Calculated properties

Q: What does HSE06 give for monoclinic MgNb4Se8 [C2/m]?
A: The theoretical smallest direct band-gap energy Eg,dir is 0.28 eV.

Q: What does r²SCAN give for SrPt3P [P4/nmm]?
A: The small-sphere absorption in water over the 400–700 nm range is 16 μm²/μm³ and the small-sphere absorption in water over the 700–1350 nm range is 5.0 μm²/μm³.

Task: estimate the r²SCAN result for rhombohedral SrAgIn2 [R-3m].
Answer: density of states at the Fermi level 0.39 per eV per atom

Q: What does r²SCAN+rVV10 give for triclinic C11H18Cl3N2NbO2 [P-1]?
A: The H–C nearest-neighbor distance is 1.08 Å, the N–N nearest-neighbor distance is 1.31 Å, the N–C nearest-neighbor distance is 1.40 Å, the C–O nearest-neighbor distance is 1.44 Å, the N–Nb nearest-neighbor distance is 1.78 Å and the Nb–Cl nearest-neighbor distance is 2.39 Å.

Q: What does r²SCAN give for ZnB9N [R-3m]?
A: The modulus of the nitrogen nuclear quadrupole coupling e²Qq/h is 0.660 MHz and the highest-frequency N NQR line is 0.495 MHz.

Q: What does r²SCAN give for orthorhombic KSr4(BO3)3 [Ama2]?
A: The Pugh's ratio B/G is 1.91, the longitudinal wave speed cL is 5.89 km/s, the sound velocity vT (shear mode) is 3.27 km/s, the Debye velocity is 3.64 km/s, the Debye temperature is 456 K and the κ_min is 1.2 W/(m·K).

Q: What does r²SCAN+U give for YNiPuO6 [P-31c]?
A: The E(VB) − E(VB−1) in the spin channel of the valence-band maximum is 0.09 eV.

Task: estimate the r²SCAN+rVV10 result for AcSb3S6 [P21/m].
Answer: 6d orbital population per Ac atom (occupied states) 1.8, 5f orbital population per Ac atom (occupied states) 0.5, occupied Ac 5f band center relative to the valence band maximum -2.69 eV, 5s orbital population per Sb atom (occupied states) 1.9, occupied Sb 5s band center relative to the valence band maximum -8.12 eV and 5p orbital population per Sb atom (occupied states) 2.3

Q: What does r²SCAN give for KH3P2O6 [P21/c]?
A: The elastic modulus c44 is 8.2 GPa, the elastic modulus c55 is 9.1 GPa, the elastic modulus c66 is 11.9 GPa, the elastic modulus c15 is 2.0 GPa, the elastic modulus c25 is 0.9 GPa and the elastic modulus c35 is 0.6 GPa.

Task: estimate the r²SCAN+rVV10 result for TaSiSe [P4/nmm].
Answer: Si–Si nearest-neighbor distance 2.41 Å, Ta–Si nearest-neighbor distance 2.61 Å and Ta–Se nearest-neighbor distance 2.72 Å

Task: estimate the r²SCAN result for SrHf3As4 [P63/mmc].
Answer: ρ × λ (worst axis) 40.2 ×10⁻¹⁶ Ω m²

Task: estimate the r²SCAN result for rhombohedral Cs2SrP2O6 [R-3m].
Answer: B0 62 GPa

Q: What does r²SCAN give for trigonal Rb3V5O14 [P31m]?
A: The m* of holes parallel to the (001) plane is 2.6 m₀.

Q: What does r²SCAN give for orthorhombic HfPdGa2 [Cmcm]?
A: The plasma frequency is 4.17 eV, the RMS Fermi velocity is 4.93 ×10⁵ m/s, the ρ0 × λ is 16.9 ×10⁻¹⁶ Ω m², the smallest intraband plasma frequency is 3.44 eV, the largest principal plasma frequency is 4.68 eV and the ρλ along the most favorable axis is 13.0 ×10⁻¹⁶ Ω m².

Task: estimate the r²SCAN+rVV10 shifted to the HSE06 gap result for tetragonal HgInGaTe4 [I-4].
Answer: theoretical onset energy in excess of the band gap Eg 0.07 eV, E_onset (direct absorption, α = 10/μm) 2.32 eV, direct absorption coefficient at 589 nm 4.9 per μm and ideal solar cell efficiency η (thickness L = 0.5 μm, direct absorption) 30.0 %

Task: estimate the r²SCAN result for tetragonal Pd6AgSb [P4/mmm].
Answer: unscreened Drude plasma frequency ħω_p 4.49 eV, −Re(ε)/Im(ε) at a wavelength of 633 nm 0.44, opaque-surface solar absorptance α_sol 35 %, light transmittance τv of a 10 nm layer 24 %, hyperbolic spectral bandwidth Δ(ħω) 0.00 eV and average interband dielectric loss factor ε″ over the 800–2500 nm band 48